First-principles data

1. cluster of 5 Mo atoms on the bare (0001) surface of α-Al2O3, lowest flat-lying form: r2SCAN+rVV10 (remark: the flat form isn't level) shortest intracluster Mo–Mo distance 2.27 angstrom, minimum distance to surface O atoms 2.09 angstrom, overall charge state of the cluster from Bader charge analysis 0.56 e, cluster-projected net spin moment, Hirshfeld scheme 1.7 μ_B, cluster–support adhesion energy, E_adh (gas-phase cluster fixed in the adsorbed geometry as reference, positive for binding) 8.04 eV
2. Mo5 adsorbed on the α-cristobalite SiO2(101) surface with 4.9 Si-H groups per nm², lowest heaped or upright form: r2SCAN+rVV10 shortest intracluster Mo–Mo distance 2.22 angstrom, minimum distance to surface H atoms 1.83 angstrom, overall charge state of the cluster from Bader charge analysis 0.63 e, cluster-projected net spin moment, Hirshfeld scheme 0.1 μ_B, cluster–support adhesion energy, E_adh (gas-phase cluster fixed in the adsorbed geometry as reference, positive for binding) 2.53 eV
3. a 5-atom Mo cluster on TiN(111), with a full layer of O in the places of the next N, lowest flat-lying form: r2SCAN+rVV10 (remark: the program warned about an electronic state; an idealized termination) shortest intracluster Mo–Mo distance 2.09 angstrom, minimum distance to surface O atoms 1.98 angstrom, overall charge state of the cluster from Bader charge analysis 2.25 e, cluster-projected net spin moment, Hirshfeld scheme 0.8 μ_B, cluster–support adhesion energy, E_adh (gas-phase cluster fixed in the adsorbed geometry as reference, positive for binding) 7.46 eV
4. a 5-atom Mo cluster on bare C54-TiSi2(001), lowest flat-lying form: r2SCAN+rVV10 (remark: the thin slab distorts; the surface is metastable, as it has a lower form) shortest intracluster Mo–Mo distance 2.43 angstrom, minimum distance to surface Si atoms 2.37 angstrom, overall charge state of the cluster from Bader charge analysis -0.51 e, cluster-projected net spin moment, Hirshfeld scheme 1.1 μ_B, cluster–support adhesion energy, E_adh (gas-phase cluster fixed in the adsorbed geometry as reference, positive for binding) 15.26 eV
5. Mo_2 on clean MgO(100), lowest flat-lying form: r2SCAN+rVV10 shortest intracluster Mo–Mo distance 2.02 angstrom, minimum distance to surface O atoms 2.39 angstrom, overall charge state of the cluster from Bader charge analysis -0.07 e, cluster-projected net spin moment, Hirshfeld scheme 0.0 μ_B, cluster–support adhesion energy, E_adh (gas-phase cluster fixed in the adsorbed geometry as reference, positive for binding) 1.56 eV
6. Mo_3 cluster adsorbed on Ru(0001), lowest flat-lying form: r2SCAN+rVV10 shortest intracluster Mo–Mo distance 2.49 angstrom, minimum distance to surface Ru atoms 2.46 angstrom, overall charge state of the cluster from Bader charge analysis 1.08 e, cluster-projected net spin moment, Hirshfeld scheme 0.0 μ_B, cluster–support adhesion energy, E_adh (gas-phase cluster fixed in the adsorbed geometry as reference, positive for binding) 11.95 eV
7. Mo cluster of 2 atoms on β-Si3N4(10-10) carrying 4.5 NH2/nm² and 4.5 NH/nm², lowest heaped or upright form: r2SCAN+rVV10 (remark: may include a change of the surface itself) shortest intracluster Mo–Mo distance 2.00 angstrom, minimum distance to surface N atoms 2.44 angstrom, overall charge state of the cluster from Bader charge analysis 0.07 e, cluster-projected net spin moment, Hirshfeld scheme 0.2 μ_B, cluster–support adhesion energy, E_adh (gas-phase cluster fixed in the adsorbed geometry as reference, positive for binding) 1.73 eV
8. a 2-atom Mo cluster on bare AlN(10-10), lowest flat-lying form: r2SCAN+rVV10 shortest intracluster Mo–Mo distance 2.16 angstrom, minimum distance to surface N atoms 2.05 angstrom, overall charge state of the cluster from Bader charge analysis -0.02 e, cluster-projected net spin moment, Hirshfeld scheme 0.0 μ_B, cluster–support adhesion energy, E_adh (gas-phase cluster fixed in the adsorbed geometry as reference, positive for binding) 4.23 eV
9. 2-atom Mo cluster on a single sheet of h-BN, lowest heaped or upright form: r2SCAN+rVV10 shortest intracluster Mo–Mo distance 2.02 angstrom, minimum distance to surface N atoms 3.08 angstrom, overall charge state of the cluster from Bader charge analysis 0.06 e, cluster-projected net spin moment, Hirshfeld scheme 0.1 μ_B, cluster–support adhesion energy, E_adh (gas-phase cluster fixed in the adsorbed geometry as reference, positive for binding) 0.35 eV
10. Mo_5 on clean TaC(100), lowest flat-lying form: r2SCAN+rVV10 shortest intracluster Mo–Mo distance 2.37 angstrom, minimum distance to surface C atoms 1.97 angstrom, overall charge state of the cluster from Bader charge analysis 0.64 e, cluster-projected net spin moment, Hirshfeld scheme 1.6 μ_B, cluster–support adhesion energy, E_adh (gas-phase cluster fixed in the adsorbed geometry as reference, positive for binding) 14.26 eV